DFT results

orthorhombic disilicon dinitride oxide [Cmc21], C_N–O_N, charge +1, C1 symmetry, atom: the defect's O, with 3 Si as neighbours / r2SCAN / on-site force constant (stiffest axis, with all other atoms held): 26.6 eV/Å² / on-site force constant (middle axis, with all other atoms held): 22.1 eV/Å² / on-site force constant (softest axis, with all other atoms held): 8.40 eV/Å²
bixbyite diindium trioxide, Al_In–C_O, charge +2, C1 symmetry, atom: the defect's Al, with 3 O, 1 C and 2 In as neighbours / r2SCAN (remark: the structure may be metastable in r2SCAN) / on-site force constant (stiffest axis, with all other atoms held): 31.4 eV/Å² / on-site force constant (middle axis, with all other atoms held): 28.4 eV/Å² / on-site force constant (softest axis, with all other atoms held): 18.7 eV/Å²
quartz (silicon(IV) oxide) [P3221], Si_i center, charge +4, C1 symmetry, atom: the defect's Si, with 4 O as neighbours / r2SCAN (remark: further local modes may be missing) / on-site force constant (stiffest axis, with all other atoms held): 63.9 eV/Å² / on-site force constant (middle axis, with all other atoms held): 46.7 eV/Å² / on-site force constant (softest axis, with all other atoms held): 20.8 eV/Å²
h-boron nitride, H_i center, at the measured lattice, charge +1, C3v symmetry, atom: the defect's H, with 1 N as neighbours / r2SCAN / on-site force constant (stiffest axis, with all other atoms held): 35.2 eV/Å² / on-site force constant (middle axis, with all other atoms held): 3.67 eV/Å² / on-site force constant (softest axis, with all other atoms held): 3.65 eV/Å² / harmonic zero-point energy with H less that with D: 89 meV
β-trisilicon tetranitride [P63/m], C_Si–Mg_Si, charge 0, C1 symmetry, atom: the defect's C, with 3 N as neighbours / r2SCAN (remark: further local modes may be missing) / on-site force constant (stiffest axis, with all other atoms held): 64.1 eV/Å² / on-site force constant (middle axis, with all other atoms held): 45.7 eV/Å² / on-site force constant (softest axis, with all other atoms held): 19.7 eV/Å²
wurtzite aluminium nitride [P63mc], Li_Al–H_i, charge 0, Cs but nearly C3v symmetry, atom: the defect's H, with 1 N and 1 Li as neighbours / r2SCAN / on-site force constant (stiffest axis, with all other atoms held): 43.6 eV/Å² / on-site force constant (middle axis, with all other atoms held): 2.02 eV/Å² / on-site force constant (softest axis, with all other atoms held): 1.59 eV/Å² / harmonic zero-point energy with H less that with D: 85 meV
monoclinic hafnium zirconate [Pc], Ga_Hf–H_i, polar orthorhombic phase, Hf and Zr in alternate (001) planes, charge -2, C1 symmetry, atom: the defect's H, with 1 Zr, 2 Hf and 5 O as neighbours / r2SCAN (remark: the structure may be metastable in r2SCAN) / on-site force constant (stiffest axis, with all other atoms held): 8.55 eV/Å² / on-site force constant (middle axis, with all other atoms held): 6.87 eV/Å² / on-site force constant (softest axis, with all other atoms held): 4.31 eV/Å² / harmonic zero-point energy with H less that with D: 71 meV
wurtzite GaN [P63mc], F on N's site next to F on N's site, charge +2, C1 symmetry, atom: the defect's F with the shorter distance to its nearest Ga, with 3 Ga, 1 N and 1 F as neighbours / r2SCAN / on-site force constant (stiffest axis, with all other atoms held): 9.68 eV/Å² / on-site force constant (middle axis, with all other atoms held): 5.72 eV/Å² / on-site force constant (softest axis, with all other atoms held): 3.33 eV/Å²
α-germanium, S_Ge–O_i, at the measured lattice, charge 0, C1 symmetry, atom: the defect's O, with 2 Ge as neighbours / r2SCAN / on-site force constant (stiffest axis, with all other atoms held): 36.6 eV/Å² / on-site force constant (middle axis, with all other atoms held): 8.27 eV/Å² / on-site force constant (softest axis, with all other atoms held): 0.93 eV/Å²
zinc-blende gallium monoarsenide [F-43m], As_Ga–O_As, charge -1, Cs symmetry, atom: the defect's O, with 2 Ga as neighbours / r2SCAN (remark: may depend on the cell's size and k-points) / on-site force constant (stiffest axis, with all other atoms held): 20.7 eV/Å² / on-site force constant (middle axis, with all other atoms held): 5.41 eV/Å² / on-site force constant (softest axis, with all other atoms held): 2.39 eV/Å²
4H-carborundum, C_i–O_i, 4H polytype, charge +1, Cs symmetry, atom: the defect's O, with 1 C and 2 Si as neighbours / r2SCAN / on-site force constant (stiffest axis, with all other atoms held): 54.5 eV/Å² / on-site force constant (middle axis, with all other atoms held): 27.2 eV/Å² / on-site force constant (softest axis, with all other atoms held): 5.58 eV/Å²
MgO [Fm-3m], B on Mg's site next to interstitial H, charge +2, Cs symmetry, atom: the defect's H, with 1 O as neighbours / r2SCAN / on-site force constant (stiffest axis, with all other atoms held): 44.1 eV/Å² / on-site force constant (middle axis, with all other atoms held): 3.10 eV/Å² / on-site force constant (softest axis, with all other atoms held): 1.73 eV/Å² / harmonic zero-point energy with H less that with D: 89 meV